## ScNi4As2 in P42/mnm
PBE, from the Fermi surface results
average plasma frequency: 2.77 eV